We ran r²SCAN+U on Li4FeTaO6 in C2 and found that its mh* along b is 4.0 m_0, its effective mass of holes in a direction inclined at 11° to [101] is 4.1 m_0 and its effective mass of holes in a direction inclined at 11° to [101̄] is 6.5 m_0.

When Cs₂KP in P6₃/mmc, #194 is calculated with r²SCAN+rVV10, the effective mass of holes in the a–b plane is 2.5 m_0 and the hole effective mass along the c axis is 1.9 m_0.

When Bi₂MoO₄(TeO₃)₂ in C2/c, #15 is calculated with r²SCAN+rVV10, the effective mass of holes in a direction inclined at 11° to [101̄] is 1.6 m_0, the effective mass of holes in a direction inclined at 13° to [101] is 2.0 m_0 and the mh* along b is 4.0 m_0.

When ScCmCl₆ in C2, #5 is calculated with r²SCAN+rVV10, the hole effective mass at 13 degrees from the direction perpendicular to the ab plane is 1.2 m_0, the mh* along b is 5.0 m_0 and the hole effective mass at 13 degrees from the crystallographic a direction is 5.9 m_0.

We ran r²SCAN on Ra3P6O6N8 in P-3 and found that its effective mass of holes in the a–b plane is 0.91 m_0.

We ran r²SCAN on ScWN3 in P21/m and found that its hole eff. mass (4° from bc-plane normal) is 0.35 m_0, its mh* along b is 1.1 m_0 and its effective mass of holes at 4° to the c-axis is 6.0 m_0.

We ran r²SCAN on BaSrCu2O4 in Amm2 and found that its a-axis hole mass mh,a is 0.31 m_0, its hole effective mass along the c axis is 11 m_0 and its mh* along b is 43 m_0.

When C₁₄H₁₀N₂O in P1̄, #2 is calculated with r²SCAN+rVV10, the effective mass of holes in a direction inclined at 4° to [110] is 5.3 m_0, the effective mass of holes in a direction inclined at 4° to [11̄0] is 14 m_0 and the hole effective mass at 4 degrees from the direction perpendicular to the ab plane is 36 m_0.

When Na2Hg(SO4)2 in C2/c is calculated with r²SCAN, the hole effective mass at 11 degrees from the crystallographic a direction is 1.1 m_0, the mh* along b is 2.5 m_0 and the hole effective mass at 11 degrees from the direction perpendicular to the ab plane is 8.9 m_0.

When Au₂In₂Se₃S in C2, #5 is calculated with r²SCAN+rVV10, the effective mass of holes at 12° to the c-axis is 0.76 m_0, the hole eff. mass (12° from bc-plane normal) is 1.8 m_0 and the mh* along b is 2.0 m_0.

When ilmenite-type MnGeO3 in R-3 is calculated with r²SCAN+U, the effective mass of holes in the a–b plane is 10 m_0 and the hole effective mass along the c axis is 1.6 m_0.

We ran r²SCAN+U on La₂MnVO₆ in P2₁/c, #14 and found that its hole effective mass at 6 degrees from the direction perpendicular to the ab plane is 0.90 m_0, its mh* along b is 1.1 m_0 and its hole effective mass at 6 degrees from the crystallographic a direction is 1.1 m_0.

We ran r²SCAN+rVV10 on Rb2KAlP2 in Ibam and found that its hole effective mass along the c axis is 0.69 m_0, its a-axis hole mass mh,a is 0.98 m_0 and its mh* along b is 12 m_0.

When Ba₂SrCu₂HgO₆ in P4/mmm, #123 is calculated with r²SCAN, the effective mass of holes in the a–b plane is 0.32 m_0.

When Tl3Bi2Cl9 in P321 is calculated with r²SCAN+rVV10, the effective mass of holes in the a–b plane is 2.9 m_0 and the hole effective mass along the c axis is 0.61 m_0.

When K₂IF₅ in P1̄, #2 is calculated with r²SCAN, the hole effective mass at 17 degrees from the crystallographic a direction is 3.9 m_0 and the effective mass of holes in a direction inclined at 2° to [111] is 5.0 m_0.